DFT-PBEsol predicts that the band of the symmetric Ru-C stretch of CH2 bonded to C and three Ru (mixed with the skeletal bend at Ru bonded to C and 9 Ru; one mode per cell) at the reacting site before the step ZnEt* → Zn* + Et* (earlier: ZnEt2 dissociates at its bond to Et) on clean Ru(0001) (lateral cell size 1.0 nm²) (remark: not checked against measurements) has an integrated IR absorption intensity per cell, polarised along the surface normal of 0.1 km/mol.